DFT results

compound  symmetry  system  theory  remark  result
Ge(100)-(2×1)-H phase with all dimers doubly occupied as H–Ge–Ge–H  -  band of the Hf-N stretch of N bonded to two C and Hf (mixed with the rock of CH3 bonded to C; the higher in wavenumber of 2 such; one mode per cell) at the reacting site after the step Ge-H* + Hf(NEtMe)4 → Ge-Hf(NEtMe)3* + HNEtMe, A$_{cell}$ = 1.3 nm²  DFT-PBEsol  not checked against measurements; the product may have lower forms; rough, from few k-points  I$_{IR}$ per cell (in-plane, x + y) 3.0 km/mol
short-circuited metal-insulator-metal stack of Mo(110), monoclinic P21/c Hf$_{0.5}$Zr$_{0.5}$O$_{2}$(001) and Mo(110)  -  8 cation planes thick, ordered alloy, clamped to the polar phase's lattice, twofold axis a along the polar phase's long axis, bcc Mo strained to fit the film, abrupt single-domain model  RPBE on r²SCAN+rVV10 geometries  not checked against measurements  excess energy over the otherwise identical capacitor with a polar film -64 meV per formula unit; part of the energy relative to the polar capacitor that comes from the two interfaces and the field 0.09 J/m²
a 2-atom Ni cluster on hydroxylated α-Al2O3(0001), with 15.3 bridging OH per nm²  -  lowest form found, unreacted with the surface  rev-vdW-DF2  the same calculation in r2SCAN+rVV10 missed its lab check; the program warned about an electronic state  energy released per atom on forming the adsorbed cluster from free gas-phase atoms (positive if exothermic) 2.10 eV
tetragonal tungsten silicide (WSi$_{2}$)  #139  Pt$_{\mathrm{i}}$  DFT-r2SCAN  not checked against measurements; may not be converged with the cell's size  heat of solution of Pt from bulk platinum 4.22 eV